With r2SCAN, we obtain for tetragonal Ni2Pt6Zn [P4_2/mnm] a NN Pt–Zn separation of 2.62 Å and a NN Ni–Pt separation of 2.66 Å.
Calculations on monoclinic Sn4SbAsSe2 [P2/m] with r²SCAN+rVV10 yield a NN Sn–As separation of 2.90 Å, a NN Sn–Se separation of 2.96 Å and a NN Sn–Sb separation of 2.98 Å.